Computed values

thermal ALD of TiSi2 on Si-terminated C54-TiSi2(111) from Ti(N(CH3)2)2Cl2, then SiH2Cl2, doses: 10 Pa for 2 s then 100 Pa for 10 s, with 5 s purges; a mean-field microkinetic model on r2SCAN+rVV10//rev-vdW-DF2 (worse than guessing on published processes) (remark: this model missed its lab check; growth from the precursor alone may be false; the model has no sink for the precursor's carbon, so any that stays limits growth; some by-products' volatility is assumed; saturation is unsure, as dense layers rebuild the surface; no growth of TiSi2, with solid C favoured; that may be false, as this functional puts deposition too far uphill; the precursor alone deposits more if its residues can form a compound); net Si deposition per ALD cycle at 400 °C 0.056 atoms/nm²; net Ti deposition per ALD cycle at 400 °C 0.028 atoms/nm²